DFT results

DyIrSi3 (space group I4mm), p-type conduction by hybrid DFT (HSE06) -> highest power factor over relaxation time (300 K) 0.19 ×10¹⁰ W/(m K² s), highest power factor over relaxation time (600 K) 0.63 ×10¹⁰ W/(m K² s), highest power factor over relaxation time (900 K) 0.91 ×10¹⁰ W/(m K² s)
Cu2HgSiSe2S2 (space group Fmm2), p-type conduction by r2SCAN + SOC (remark: The undoped crystal's own electrons and holes change the coefficient by 10 μV/K or more up to 10¹⁸ per cm³ at 600 K and up to 10¹⁹ at 900 K, and the second set's often at heavier doping and lower temperature too. Those values, of which some even have their sign reversed, hang on the gap, and on giving electrons and holes the same relaxation time. r2SCAN usually makes a gap too narrow. HSE06 gives these bands a gap of 1.30 eV) -> highest power factor over relaxation time (300 K) 28 ×10¹⁰ W/(m K² s), highest power factor over relaxation time (600 K) 66 ×10¹⁰ W/(m K² s), highest power factor over relaxation time (900 K) 83 ×10¹⁰ W/(m K² s)
cesium bismuth bromide (space group P-3m1), conduction electrons by HSE06 + SOC -> highest power factor over relaxation time (300 K) 3.4 ×10¹⁰ W/(m K² s), highest power factor over relaxation time (600 K) 9.1 ×10¹⁰ W/(m K² s), highest power factor over relaxation time (900 K) 13 ×10¹⁰ W/(m K² s)
skutterudite iridium triphosphide, conduction electrons by HSE06 + SOC -> highest power factor over relaxation time (300 K) 25 ×10¹⁰ W/(m K² s), highest power factor over relaxation time (600 K) 45 ×10¹⁰ W/(m K² s), highest power factor over relaxation time (900 K) 65 ×10¹⁰ W/(m K² s)
rubidium hexafluorobismuthate (space group R-3), conduction electrons by HSE06 + SOC -> highest power factor over relaxation time (300 K) 4.1 ×10¹⁰ W/(m K² s), highest power factor over relaxation time (600 K) 10 ×10¹⁰ W/(m K² s), highest power factor over relaxation time (900 K) 14 ×10¹⁰ W/(m K² s)
CaHfO3 (space group R-3), electrons by r2SCAN + SOC -> highest power factor over relaxation time (300 K) 28 ×10¹⁰ W/(m K² s), highest power factor over relaxation time (600 K) 54 ×10¹⁰ W/(m K² s), highest power factor over relaxation time (900 K) 66 ×10¹⁰ W/(m K² s)
PbS3 (space group P21/m), conduction electrons by r2SCAN + SOC (remark: The undoped crystal's own electrons and holes change the coefficient by 10 μV/K or more up to 10¹⁸ per cm³ at 600 K and up to 10¹⁹ at 900 K, and the second set's often at heavier doping and lower temperature too. Those values hang on the gap, and on giving electrons and holes the same relaxation time. r2SCAN usually makes a gap too narrow. HSE06 gives these bands a gap of 0.60 eV) -> highest power factor over relaxation time (300 K) 5.3 ×10¹⁰ W/(m K² s), highest power factor over relaxation time (600 K) 14 ×10¹⁰ W/(m K² s), highest power factor over relaxation time (900 K) 22 ×10¹⁰ W/(m K² s)
orthorhombic indium vanadate, p-type conduction by r2SCAN + SOC -> highest power factor over relaxation time (300 K) 17 ×10¹⁰ W/(m K² s), highest power factor over relaxation time (600 K) 38 ×10¹⁰ W/(m K² s), highest power factor over relaxation time (900 K) 46 ×10¹⁰ W/(m K² s)
FeAl3 (space group P42/mnm), holes by r2SCAN + SOC (remark: The undoped crystal's own electrons and holes change the coefficient by 10 μV/K or more up to 10¹⁸ per cm³ at 300 K, up to 10¹⁹ at 600 K and up to 10²⁰ at 900 K, and the second set's often at heavier doping and lower temperature too. Those values hang on the gap, and on giving electrons and holes the same relaxation time. HSE06 gives these bands a gap of 0.65 eV) -> highest power factor over relaxation time (300 K) 6.8 ×10¹⁰ W/(m K² s), highest power factor over relaxation time (600 K) 15 ×10¹⁰ W/(m K² s), highest power factor over relaxation time (900 K) 21 ×10¹⁰ W/(m K² s)
Sn2OF2 (space group C2/m), p-type conduction by HSE06 + SOC -> highest power factor over relaxation time (300 K) 15 ×10¹⁰ W/(m K² s), highest power factor over relaxation time (600 K) 30 ×10¹⁰ W/(m K² s), highest power factor over relaxation time (900 K) 43 ×10¹⁰ W/(m K² s)
Zn(NH3)2Se4 (space group P21), p-type conduction by HSE06 + SOC -> highest power factor over relaxation time (300 K) 11 ×10¹⁰ W/(m K² s), highest power factor over relaxation time (600 K) 20 ×10¹⁰ W/(m K² s), highest power factor over relaxation time (900 K) 21 ×10¹⁰ W/(m K² s)
Li2Ta4O11 (space group R-3c), p-type conduction by r2SCAN + SOC -> highest power factor over relaxation time (300 K) 7.2 ×10¹⁰ W/(m K² s), highest power factor over relaxation time (600 K) 17 ×10¹⁰ W/(m K² s), highest power factor over relaxation time (900 K) 21 ×10¹⁰ W/(m K² s)
HgC4N2H4Br2 (space group C2/m), p-type conduction by HSE06 + SOC -> highest power factor over relaxation time (300 K) 20 ×10¹⁰ W/(m K² s), highest power factor over relaxation time (600 K) 31 ×10¹⁰ W/(m K² s), highest power factor over relaxation time (900 K) 38 ×10¹⁰ W/(m K² s)
AgIn2AsS2 (space group I-4m2), conduction electrons by r2SCAN + SOC (remark: The undoped crystal's own electrons and holes change the coefficient by 10 μV/K or more up to 10¹⁸ per cm³ at 600 K and up to 10¹⁹ at 900 K, and the second set's often at heavier doping and lower temperature too. Those values hang on the gap, and on giving electrons and holes the same relaxation time. r2SCAN usually makes a gap too narrow. HSE06 gives these bands a gap of 0.77 eV) -> highest power factor over relaxation time (300 K) 0.92 ×10¹⁰ W/(m K² s), highest power factor over relaxation time (600 K) 2.7 ×10¹⁰ W/(m K² s), highest power factor over relaxation time (900 K) 5.3 ×10¹⁰ W/(m K² s)
spinel titanium disulfide, conduction electrons by r2SCAN + SOC (remark: The undoped crystal's own electrons and holes change the coefficient by 10 μV/K or more up to 10¹⁹ per cm³ at 300 K, up to 10²⁰ at 600 K and up to 10²⁰ at 900 K, and the second set's often at heavier doping and lower temperature too. Those values, of which some even have their sign reversed, hang on the gap, and on giving electrons and holes the same relaxation time. r2SCAN usually makes a gap too narrow. HSE06 gives these bands a gap of 0.23 eV) -> highest power factor over relaxation time (300 K) 4.1 ×10¹⁰ W/(m K² s), highest power factor over relaxation time (600 K) 14 ×10¹⁰ W/(m K² s), highest power factor over relaxation time (900 K) 28 ×10¹⁰ W/(m K² s)
CuHgInTe3 (space group Cm), holes by r2SCAN + SOC (remark: The undoped crystal's own electrons and holes change the coefficient by 10 μV/K or more up to 10¹⁹ per cm³ at 300 K, up to 10¹⁹ at 600 K and up to 10²⁰ at 900 K, and the second set's often at heavier doping and lower temperature too. Those values, of which some even have their sign reversed, hang on the gap, and on giving electrons and holes the same relaxation time. r2SCAN usually makes a gap too narrow. HSE06 gives these bands a gap of 0.34 eV) -> highest power factor over relaxation time (with a coefficient of at least 100 microvolt per K, 300 K) 4.3 ×10¹⁰ W/(m K² s), highest power factor over relaxation time (with a coefficient of at least 100 microvolt per K, 600 K) 16 ×10¹⁰ W/(m K² s)
BaSiN2 (space group Cmce), p-type conduction by HSE06 + SOC -> highest power factor over relaxation time (300 K) 13 ×10¹⁰ W/(m K² s), highest power factor over relaxation time (600 K) 30 ×10¹⁰ W/(m K² s), highest power factor over relaxation time (900 K) 44 ×10¹⁰ W/(m K² s)
chalcopyrite CaGeN2, p-type conduction by HSE06 + SOC -> highest power factor over relaxation time (with a coefficient of at least 100 microvolt per K, 600 K) 15 ×10¹⁰ W/(m K² s)
Ge4TeSe3 (space group Pmn21), electrons by HSE06 + SOC -> highest power factor over relaxation time (with a coefficient of at least 100 microvolt per K, 300 K) 7.7 ×10¹⁰ W/(m K² s), highest power factor over relaxation time (with a coefficient of at least 100 microvolt per K, 600 K) 41 ×10¹⁰ W/(m K² s)
beta-Y2Si2O7 (space group C2/m), holes by r2SCAN + SOC -> highest power factor over relaxation time (300 K) 13 ×10¹⁰ W/(m K² s), highest power factor over relaxation time (600 K) 22 ×10¹⁰ W/(m K² s), highest power factor over relaxation time (900 K) 24 ×10¹⁰ W/(m K² s)
SrCaGe (space group Pnma), conduction electrons by r2SCAN + SOC (remark: The undoped crystal's own electrons and holes change the coefficient by 10 μV/K or more up to 10¹⁸ per cm³ at 900 K, and the second set's often at heavier doping and lower temperature too. Those values hang on the gap, and on giving electrons and holes the same relaxation time. r2SCAN usually makes a gap too narrow. HSE06 gives these bands a gap of 0.86 eV) -> highest power factor over relaxation time (300 K) 7.1 ×10¹⁰ W/(m K² s), highest power factor over relaxation time (600 K) 22 ×10¹⁰ W/(m K² s), highest power factor over relaxation time (900 K) 36 ×10¹⁰ W/(m K² s)
SrCa2Te3 (space group P-3m1), holes by r2SCAN + SOC -> highest power factor over relaxation time (300 K) 5.1 ×10¹⁰ W/(m K² s), highest power factor over relaxation time (600 K) 13 ×10¹⁰ W/(m K² s), highest power factor over relaxation time (900 K) 21 ×10¹⁰ W/(m K² s)
ordered Mg2.5Zn0.5N2 (space group Pmmn), conduction electrons by r2SCAN + SOC -> highest power factor over relaxation time (300 K) 1.7 ×10¹⁰ W/(m K² s), highest power factor over relaxation time (600 K) 4.8 ×10¹⁰ W/(m K² s), highest power factor over relaxation time (900 K) 8.7 ×10¹⁰ W/(m K² s)
LiSrBS3 (space group Pnma), conduction electrons by r2SCAN + SOC -> highest power factor over relaxation time (300 K) 4.7 ×10¹⁰ W/(m K² s), highest power factor over relaxation time (600 K) 14 ×10¹⁰ W/(m K² s), highest power factor over relaxation time (900 K) 21 ×10¹⁰ W/(m K² s)